First-principles data

tetragonal TiB$_2$ [I4$_1$/amd] was studied in r2SCAN meta-GGA, where its density equals 4.55 g/cm³, its cohesive energy equals 6.78 eV/atom and its states at Fermi level equals 0.048 per eV per atom. Measurements on TiB2 (P6/mmm) find a density of 4.5 g/cm³ (whisker) and a cohesive energy of 445 kcal/mol (derived from formation enthalpy at 298 K).